Benchmark for Bi2HBO5 (Cm)

Band gap
- calculated, DFT (r2SCAN): 2.73 eV
- experiment: 2.85 eV